We ran HSE06 ΔSCF on r2SCAN+rVV10 geometries on a surface Al atom (bonded to 5 O, and to O of the adsorbate; 0.9 Å below the adsorbate-free surface's top heavy atom) beside the adsorbed product of the step OH* + CF3COOH → O2CCF3* + H2O on hydroxylated α-Al2O3(0001), with 15.3 bridging OH per nm² (coverage 0.73 per nm²) (remark: its lab check passed, but had no case like this; the product may have lower forms) and found that its binding energy offset of the aluminum 2p3/2 photoemission peak from the substrate's own peak is 0.26 eV.